Computed values

According to rev-vdW-DF2, the breakup of adsorbed Al(CH3CH(CH2)CH3)F into surface-bound AlF and CH3CH(CH2)CH3 fragments on the Al/Ir-terminated (110) face of IrAl (remark: this method missed its lab check) has a transition-state energy relative to the adsorbed reactant of 0.68 eV. At the r2SCAN+rVV10//rev-vdW-DF2 level, the reaction MoBr* → Mo* + Br* on Mo/N-terminated β-Mo2N(001) (remark: the same calculation in rev-vdW-DF2 missed its lab check) shows a transition-state energy relative to the adsorbed reactant of 0.35 eV. According to optB88-vdW//rev-vdW-DF2, the reaction Cu(cyclo[CCH2CH2CHCHCH2CH2CH])* → Cu* + cyclo[CCH2CH2CHCHCH2CH2CH]* on Al-terminated θ-CuAl2(001) (remark: the same calculation in rev-vdW-DF2 missed its lab check; the surface itself rearranges; the saddle has no imaginary mode on a rigid slab) has a transition-state energy relative to the adsorbed reactant of 0.28 eV. According to rev-vdW-DF2, the reaction AlH3(N(CH3)3)* → AlH3* + N(CH3)3* on Al/Sc-terminated Al3Sc(111) precovered with 16.4 Al per nm² (slab area 1.16 × 10⁻¹⁴ cm² per cell) (remark: this method missed its lab check on clean surfaces' barriers; the surface itself rearranges; the layer rearranges into a lower form than its reference; only an estimate, as no saddle converged) has a transition-state energy relative to the adsorbed reactant of 0.64 eV, a transition-state level on the energy profile, with the gas-phase reactant as zero of -0.62 eV and a transition-state energy relative to that on the clean surface, both referenced to the gas phase of 0.23 eV. At the r2SCAN+rVV10//rev-vdW-DF2 level, Al(CH3)Cl2 dissociation into AlCl2 and CH3 on the Al-terminated (110) surface of γ-TiAl (remark: the same calculation in rev-vdW-DF2 missed its lab check; the slab's lower magnetic state isn't used; the top lies below the separated reactants or products) shows a transition-state energy relative to the adsorbed reactant of 0.38 eV and a transition-state level on the energy profile, with the gas-phase reactant as zero of -1.48 eV. According to RPBE//rev-vdW-DF2, the reaction Mo(N(CH3)2)4* → Mo(N(CH3)2)3* + N(CH3)2* on Mo(110) precovered with 11.4 H per nm² (slab area 1.75 × 10⁻¹⁴ cm² per cell) (remark: the reactant is unbound in this method, so this means little) has a transition-state energy relative to the adsorbed reactant of 0.44 eV. At the optB88-vdW//rev-vdW-DF2 level, *CH3CHNHCH3 → *CH3CNHCH3 + *H over Ru(10-15) (remark: the same calculation in rev-vdW-DF2 missed its lab check) shows a transition-state energy relative to the adsorbed reactant of 0.63 eV. According to r2SCAN+rVV10//rev-vdW-DF2, the surface reaction CH3OH_ads → CH2OH_ads + H_ads on Ir(111) with 13.6 × 10¹⁴ cm⁻² of preadsorbed F (slab area 1.03 × 10⁻¹⁴ cm² per cell) (remark: the same calculation in rev-vdW-DF2 missed its lab check on clean surfaces' barriers) has a transition-state energy relative to the adsorbed reactant of 0.58 eV, a reverse reaction barrier with respect to separately adsorbed products of 0.64 eV and a transition-state energy relative to that on the clean surface, both referenced to the gas phase of -1.59 eV. At the RPBE//rev-vdW-DF2 level, scission of PF2* into PF* and F* on the (011) face of IrSi terminated by Si (axes b < a < c) shows a transition-state energy relative to the adsorbed reactant of 0.45 eV. At the r2SCAN+rVV10//rev-vdW-DF2 level, the bond scission of adsorbed RuH(PF3)2 that gives RuH(PF3)* and PF3* on the Al-terminated (100) surface of RuAl (remark: the same calculation in rev-vdW-DF2 missed its lab check; only an estimate, as no saddle converged) shows a transition-state energy relative to the adsorbed reactant of 2.28 eV. At the rev-vdW-DF2 level, the reaction C6H6* → cyclo[CCHCHCHCHCH]* + H* on N/Ti-terminated TiN(100) (remark: this method missed its lab check) shows a transition-state energy relative to the adsorbed reactant of 1.53 eV and a transition-state level on the energy profile, with the gas-phase reactant as zero of 0.90 eV. At the optB88-vdW//rev-vdW-DF2 level, the reaction cyclo[CH(SiCl3)CHCHCHCH]* → (Cp)* + SiCl3* on Si-terminated TaSi2(10-12) (remark: the same calculation in rev-vdW-DF2 missed its lab check) shows a transition-state energy relative to the adsorbed reactant of 1.55 eV and a transition-state level on the energy profile, with the gas-phase reactant as zero of 0.27 eV. At the rev-vdW-DF2 level, the reaction Ni(CH2CHCH2)(Cp)* → Ni(CH2CHCH2)* + (Cp)* on Ni(111) (remark: this method missed its lab check; the saddle is mainly another motion than the bond's breaking) shows a transition-state energy relative to the adsorbed reactant of 0.47 eV and a transition-state level on the energy profile, with the gas-phase reactant as zero of -0.61 eV. At the r2SCAN+rVV10//rev-vdW-DF2 level, the reaction Ta((CH3)3CNH)(NH3)* → Ta((CH3)3CNH2)(NH2)* on N-terminated ε-TaN(10-11) (remark: the same calculation in rev-vdW-DF2 missed its lab check) shows a transition-state energy relative to the adsorbed reactant of 1.10 eV. At the r2SCAN+rVV10//rev-vdW-DF2 level, CH3Br(ads) → CH3(ads) + Br(ads) on Al-terminated Al3Ti(110) (remark: the same calculation in rev-vdW-DF2 missed its lab check) shows a transition-state energy relative to the adsorbed reactant of 0.70 eV and a transition-state level on the energy profile, with the gas-phase reactant as zero of 0.32 eV. According to RPBE//rev-vdW-DF2, the reaction SiFI* → SiF* + I* on Ru/Si-terminated CsCl-type RuSi(110) has a transition-state energy relative to the adsorbed reactant of 0.14 eV.